Calculated properties

Pd3W in Fmmm
functional: DFT-LDA
near-Fermi-level density of states (DOS, window half-width ≈ 0.4 eV): 0.665 states/eV per atom